{"formula": "clean (0001) surface of ruthenium", "case": "inhibitor layer of thiophene (bound by thiophene → C4H4S*), supercell area of 1.57 nm²", "xc": "rev-vdW-DF2//r2SCAN+rVV10", "remark": "r2SCAN+rVV10 missed its lab check on layers' densities and losses; a denser layer of further products may form", "saturation uptake per unit area, until sites run out or further molecules gain over 2.2 eV less than the first [molecules per nm²]": 2.5}
{"formula": "amorphous SiO2 film surface with an areal OH density of 4.1/nm²", "case": "inhibitor layer of (dimethylamino)dimethyl(octyl)silane (bound by SiMe2(nOct)(NMe2) + H* → SiC10H23* + C2H7N), supercell area of 1.45 nm²", "xc": "r2SCAN+rVV10", "remark": "this method missed its lab check on layers' densities and losses; one patch of a glass that a learned potential made; the slab has a lower form", "saturation uptake per unit area, until sites run out or further molecules gain over 0.6 eV less than the first [molecules per nm²]": 2.8}